Calculated properties

According to GGA-PBEsol, Ti4NbN5 (R-3m) (under uniaxial strain of -0.8% in the [0001] direction) has a volume of 9.5 Å³/atom. At the r²SCAN+D3(BJ) level, NbPtTe4 (P2/m) (pressurized to 4.5 GPa) shows a longest Te bond length in the first coordination shell of 2.771 angstrom and a volumetric change of -8.459 %. At the PET-OMat-S (machine-learned potential) level, NiSi2 (Fm-3m) shows a longitudinal wave velocity of the polycrystalline aggregate of 6.375 km/s, a v_t (polycrystal) of 2.871 km/s and a θ_D from elastic constants of 406.5 K. At the PET-OMat-S (machine-learned potential) level, ScLuO3 (P3m1) (under uniaxial strain of -3% in the [1-100] direction) shows a volume of 12.1 Å³/atom. According to MACE-MPA-0 (machine-learned potential), Hf4Ga3Al (Pmmm) (remark: without LO-TO splitting) has a highest Γ-point phonon frequency of 281 1/cm. At the PET-MAD-S 1.6 (machine-learned potential) level, Sc3PbC (Pm-3m) (+0.75% biaxial strain in the (001) plane) shows a volume of 19.0 Å³/atom. At the GGA-PBEsol level, AlVC2 (P3m1) shows a volume of 10.5 Å³/atom. According to SevenNet-0+D3(BJ) (machine-learned potential), BiSb3SeTe5 (Cm) (+2.4% biaxial strain in the (010) plane) has a volume of 31.8 Å³/atom. According to MACE-MPA-0 (machine-learned potential), NaLiAl2O4 (Pc) (+2% biaxial strain in the (100) plane, other dimensions held) has an E(ε) − E(0) of 3.462 meV per atom and a ⟨σ_∥⟩ (tension positive) of 1.897 GPa. According to CHGNet 0.3.0 (machine-learned potential), NiAs-type PtSn (remark: doubtful: it relaxed to a cell whose proportions differ from the given one's by over 8%; without LO-TO splitting) has a highest Γ-point phonon frequency of 112 1/cm. At the Stillinger-Weber (force field) level, Cd4Te3Se (P-43m) (+3% biaxial strain parallel to (111)) shows a volume of 33.6 Å³/atom. At the rev-vdW-DF2 level, CdSnO2 (P4mm) shows an a-axis lattice constant of 3.973 angstrom, a cell parameter along the c axis of 4.411 angstrom, a mass density of 6.277 g/cm3 and a mean distance to the closest neighbouring atom of 2.223 angstrom. At the LDA level, NbWMo2S8 (Pmm2) (remark: doubtful) shows a near-Fermi-level density of states (DOS, window half-width ≈ 0.4 eV) of 0.241 states/eV per atom. According to r²SCAN, KBiHf2O6 (Pmm2) (under uniaxial strain of -1.5% in the [010] direction) has a volume of 13.9 Å³/atom. At the PET-OMAD-S+D3(BJ) (machine-learned potential) level, Hf2ZrS6 (P-3m1) shows a volume of 20.3 Å³/atom. According to WC, Fe2GeO4 (Fd-3m) has a magnetic moment per atom of 1.14 μB per atom.